Calculated properties

CuAuGa (space group P4_2/mmc, No. 131) | r²SCAN | magnitude of the Au quadrupole coupling constant 427 MHz | highest zero-field quadrupole resonance frequency of the Au nuclei 216 MHz
Mn2RuSi (space group F-43m, No. 216) | r²SCAN | rms atomic displacement of manganese per Cartesian direction at 0 K 0.040 Å | rms atomic displacement of ruthenium per Cartesian direction at 0 K 0.036 Å | rms atomic displacement of silicon per Cartesian direction at 0 K 0.049 Å
BaCa2BiAs (space group P4mm, No. 99) | HSE06 + spin-orbit coupling | intrinsic thermopower at 900 K -591 uV/K
LaPdPtZn2 (space group Imm2, No. 44) | r²SCAN | EFG tensor eigenvalue V_zz for Pt -28.4 ×10²¹ V/m² | platinum electric field gradient (EFG) asymmetry parameter 0.18
skutterudite iridium triarsenide, Ir-193 Moessbauer spectrometry | r²SCAN | Mössbauer quadrupole splitting of iridium -0.40 mm/s | EFG tensor eigenvalue V_zz for Ir -2.56 ×10²¹ V/m² | iridium electric field gradient (EFG) asymmetry parameter 0.00
ML WS2 contacted by Ag(110) | r2SCAN+rVV10 | vacuum level shift on adding the 2D layer 0.048 eV
Nb2Au2Al (space group Cmmm, No. 65) | r²SCAN | magnitude of the Au quadrupole coupling constant 299 MHz | highest zero-field quadrupole resonance frequency of the Au nuclei 157 MHz
Li2TiOsO6 (space group R3, No. 146) | r²SCAN | magnitude of the Os quadrupole coupling constant 197 MHz | highest zero-field quadrupole resonance frequency of the Os nuclei 99.9 MHz
Tl3VSe4 (space group I-43m, No. 217), conduction-band electrons | HSE06 + spin-orbit coupling | 900 K Seebeck coefficient when doped to 1e+18 carriers per cubic centimeter -828 uV/K | 900 K Seebeck coefficient when doped to 1e+19 carriers per cubic centimeter -629 uV/K | 900 K Seebeck coefficient when doped to 1e+20 carriers per cubic centimeter -431 uV/K | 900 K Seebeck coefficient when doped to 1e+21 carriers per cubic centimeter -233 uV/K
CaYMo2O8 (space group I-4, No. 82), at 600 K | r2SCAN+U | lattice heat conductivity 1.9 W/mK | κ_lat without phonon-isotope scattering 1.9 W/mK | phonon thermal conductivity κ_ph in grains of size 100 nm 1.7 W/mK | phonon thermal diffusivity 0.63 mm²/s | constant-volume heat capacity 3.01 MJ/(m³ K) | anharmonic linewidth/frequency (heat-capacity-weighted, %) 6.4
Sr2AuZn (space group P2_1/m, No. 11), Au-197 Moessbauer spectrometry | r²SCAN | Mössbauer quadrupole splitting of gold 1.74 mm/s | EFG tensor eigenvalue V_zz for Au 14.3 ×10²¹ V/m² | gold electric field gradient (EFG) asymmetry parameter 0.98
ordered Mg0.5Hg0.5Br2 (space group R-3m, No. 166) | r2SCAN+rVV10 | magnitude of the Hg quadrupole coupling constant 16.6 MHz | highest zero-field quadrupole resonance frequency of the Hg nuclei 8.28 MHz
MgTi2Co2 (space group P4/mbm) | r2SCAN + spin-orbit coupling | orbital moment μ_L of Co for spins parallel to the c axis 0.033 μB | orbital magnetic moment of cobalt with spins along [1 −1 0] 0.031 μB
Ca2GaSbSe5 (space group Cmc2_1, No. 36) | r2SCAN+rVV10 | rms atomic displacement of calcium per Cartesian direction at 298 K 0.126 Å | rms atomic displacement of gallium per Cartesian direction at 298 K 0.101 Å | rms atomic displacement of antimony per Cartesian direction at 298 K 0.104 Å | rms atomic displacement of selenium per Cartesian direction at 298 K 0.106 Å
Zr2FeIr3 (space group R-3m, No. 166) | r²SCAN | EFG tensor eigenvalue V_zz for Ir -21.0 ×10²¹ V/m² | iridium electric field gradient (EFG) asymmetry parameter 0.62 | magnitude of the Ir quadrupole coupling constant 415 MHz | highest zero-field quadrupole resonance frequency of the Ir nuclei 220 MHz
LiBaAgGeS4 (space group I-4) | r²SCAN | root mean square atomic displacement (Ge, ∥ c, 298 K) 0.099 Å | rms thermal displacement of Ge atoms normal to the c axis at 298 K 0.091 Å | root mean square atomic displacement (S, ∥ c, 298 K) 0.117 Å | rms thermal displacement of S atoms normal to the c axis at 298 K 0.104 Å